Simulation summary

monoclinic ordered Mg₀.₅Zn₀.₅S₀.₈₇₅Se₀.₁₂₅ (Pm, No. 6), neutral Zn vacancy defect (site 3 of 4), 32-atom supercell, referenced to the pure elements by DFT-LDA (remark: doubtful: it includes the strain energy of another functional's geometry) => formation energy E_f 4.5 eV